Computed values

a-InZnO (In:Zn = 1:1), O atom (bonded to 3 In and 1 Zn; 3.06 Å from the defect) at an O vacancy holding one H (charge +1; as H on metal; the missing O was bonded to 2 In and 2 Zn; nearest metals Zn at 1.9 Å, In at 2.1 Å, Zn at 2.6 Å, In at 3.0 Å and In at 3.6 Å) / r2SCAN (remark: such values missed their lab check; a learned potential made the glass) / quadrupole coupling C_Q of ¹⁷O: -1.81 MHz / field-gradient asymmetry η: 0.48
amorphous oxide with a metal composition of In:Ga:Zn = 1:3:2, O atom (bonded to 1 In, 2 Ga and 1 Zn; to 1 In, 1 Ga and 1 Zn without the defect; 3.27 Å from the defect) at an O vacancy holding one H (charge +1; as H on metal; the missing O was bonded to 2 Ga and 1 Zn; nearest metals Ga at 1.8 Å, Zn at 2.0 Å, Ga at 2.8 Å, Zn at 3.3 Å and Ga at 3.5 Å) / HSE06 on r2SCAN geometries (remark: such values missed their lab check; a learned potential made the glass; includes a lasting rearrangement of the glass; the sign means little, as η is near 1) / quadrupole coupling C_Q of ¹⁷O: 2.51 MHz
amorphous oxide with a metal composition of In:Ga:Zn = 3:1:1, O atom (bonded to 2 In and 1 Zn; 3.83 Å from the defect) at an O vacancy holding one H (charge +1; as H on metal; the missing O was bonded to 3 In and 1 Zn; nearest metals In at 2.1 Å, In at 2.2 Å, Zn at 2.6 Å, In at 2.7 Å and Zn at 2.9 Å) / LAK on r2SCAN geometries (remark: such values missed their lab check; a learned potential made the glass) / quadrupole coupling C_Q of ¹⁷O: 5.59 MHz
amorphous oxide with a metal composition of In:Ga:Zn = 2:1:1, O atom (bonded to 2 In, 1 Ga and 1 Zn; 2.60 Å from the defect) at an O vacancy (charge +2; the missing O was bonded to 3 In and 1 Ga; nearest metals In at 2.2 Å, In at 2.3 Å, Ga at 2.4 Å, In at 2.5 Å and In at 3.3 Å) / r2SCAN (remark: such values missed their lab check; a learned potential made the glass) / quadrupole coupling C_Q of ¹⁷O: -3.40 MHz / field-gradient asymmetry η: 0.16
amorphous oxide with a metal composition of In:Ga:Zn = 2:1:2, O atom (bonded to 1 In, 1 Ga and 2 Zn; to 1 In and 2 Zn without the defect; 3.21 Å from the defect) at interstitial H (charge +1; as a hydroxyl; nearest metals Zn at 2.4 Å, Zn at 2.5 Å, Zn at 2.5 Å, In at 2.6 Å and In at 3.0 Å) / HSE06 on r2SCAN geometries (remark: such values missed their lab check; a learned potential made the glass; includes a lasting rearrangement of the glass) / quadrupole coupling C_Q of ¹⁷O: 4.04 MHz
amorphous In-Ga-Zn oxide (In:Ga:Zn = 1:2:1), O atom (bonded to 1 In and 2 Ga at 1.82 to 2.20 Å), defect-free, quenched sample 6 / r2SCAN with semicore states (remark: such values missed their lab check; a learned potential made the glass) / quadrupole coupling C_Q of ¹⁷O: 4.09 MHz
a-InGaO (In:Ga = 1:5), O atom (bonded to 1 In and 2 Ga at 1.82 to 2.04 Å), pristine, quenched model 3 / r2SCAN with semicore states (remark: such values missed their lab check; a learned potential made the glass) / quadrupole coupling C_Q of ¹⁷O: 4.66 MHz
a-InGaO (In:Ga = 2:1), O atom (bonded to 2 In and 1 Ga at 1.83 to 2.14 Å), pristine, quenched model 4 / r2SCAN with semicore states (remark: such values missed their lab check; a learned potential made the glass) / quadrupole coupling C_Q of ¹⁷O: 5.52 MHz
amorphous oxide with a metal composition of In:Ga:Zn = 5:1:3, O atom (bonded to 4 In; 3.54 Å from the defect) at an O vacancy holding one H (charge -1; as H on metal; the missing O was bonded to 2 In and 2 Zn; nearest metals In at 1.6 Å, In at 2.0 Å, Zn at 2.1 Å, Zn at 3.2 Å and Zn at 3.5 Å) / HSE06 on r2SCAN geometries (remark: such values missed their lab check; a learned potential made the glass; metals trap two of the electrons, and in HSE06 such forms are almost never as stable as charge +1; the sign means little, as η is near 1) / quadrupole coupling C_Q of ¹⁷O: -2.74 MHz
a-GaZnO (Ga:Zn = 2:1), O atom (bonded to 1 Ga and 2 Zn; 3.79 Å from the defect) at an O vacancy (charge +2; the missing O was bonded to 3 Ga; nearest metals Ga at 2.5 Å, Ga at 3.3 Å, Zn at 3.3 Å, Zn at 3.4 Å and Ga at 3.5 Å) / HSE06 on r2SCAN geometries (remark: such values missed their lab check; a learned potential made the glass; includes a lasting rearrangement of the glass) / quadrupole coupling C_Q of ¹⁷O: 5.69 MHz
amorphous In-Ga oxide (In:Ga = 1:2), O atom (bonded to 1 In and 2 Ga; 3.64 Å from the defect) at interstitial H (charge +1; as a hydroxyl; nearest metals Ga at 2.3 Å, In at 2.4 Å, In at 2.6 Å, Ga at 2.7 Å and In at 2.9 Å) / LAK on r2SCAN geometries (remark: such values missed their lab check; a learned potential made the glass; the sign means little, as η is near 1) / quadrupole coupling C_Q of ¹⁷O: 4.22 MHz
amorphous oxide with a metal composition of In:Ga:Zn = 2:3:1, O atom (bonded to 1 In and 2 Ga at 1.87 to 2.14 Å), pristine, quenched model 5 / r2SCAN with semicore states (remark: such values missed their lab check; a learned potential made the glass) / quadrupole coupling C_Q of ¹⁷O: 4.89 MHz
a-GaZnO (Ga:Zn = 5:1), O atom (bonded to 4 Ga; to 3 Ga without the defect; 2.90 Å from the defect) at an O vacancy with one H 2.9 Å away (charge -1; as H on metal; the missing O was bonded to 3 Ga; the metals nearest to the vacant site are Ga at 1.6 Å, Ga at 1.6 Å, Ga at 2.1 Å, Ga at 3.4 Å and Ga at 3.4 Å) / LAK on r2SCAN geometries (remark: such values missed their lab check; a learned potential made the glass; metals trap two of the electrons) / quadrupole coupling C_Q of ¹⁷O: 3.13 MHz
InGaZnO<sub>4</sub> (amorphous), O atom (bonded to 1 Ga and 2 Zn; 3.73 Å from the defect) at an O vacancy with one H 2.3 Å away (charge -1; as H on metal; the missing O was bonded to 3 In and 1 Ga; the metals nearest to the vacant site are In at 1.9 Å, In at 1.9 Å, Ga at 2.1 Å, In at 2.6 Å and Ga at 3.6 Å) / HSE06 on r2SCAN geometries (remark: such values missed their lab check; a learned potential made the glass; it may ionize in a larger cell; metals trap two of the electrons, and in HSE06 such forms are almost never as stable as charge +1) / quadrupole coupling C_Q of ¹⁷O: 2.92 MHz
amorphous Ga-Zn oxide (Ga:Zn = 1:1), O atom (neighbours Ga at 1.82 Å (which has 4 O), Zn at 1.91 Å (4 O), Zn at 1.98 Å (4 O); 3.44 Å from the defect) at an O vacancy holding two H (charge 0; as two H on metals; the missing O was bonded to 2 Ga and 1 Zn; nearest metals Ga at 1.8 Å, Ga at 1.9 Å, Zn at 2.4 Å, Zn at 2.6 Å and Ga at 3.4 Å) / LAK on r2SCAN geometries (remark: such values missed their lab check; a learned potential made the glass; includes a lasting rearrangement of the glass) / quadrupole coupling C_Q of ¹⁷O: 3.53 MHz / field-gradient asymmetry η: 0.85
amorphous oxide with a metal composition of In:Ga:Zn = 1:1:2, O atom (bonded to 3 Zn; 3.38 Å from the defect) at an O vacancy with one H 2.4 Å away (charge -1; as H on metal; the missing O was bonded to 1 In, 1 Ga and 2 Zn; the metals nearest to the vacant site are Zn at 1.5 Å, Zn at 1.6 Å, In at 2.0 Å, Ga at 3.0 Å and Ga at 3.6 Å) / r2SCAN (remark: such values missed their lab check; a learned potential made the glass; it may ionize in a larger cell; metals trap two of the electrons, and in HSE06 such forms are almost never as stable as charge +1; includes a lasting rearrangement of the glass) / quadrupole coupling C_Q of ¹⁷O: 4.65 MHz / field-gradient asymmetry η: 0.10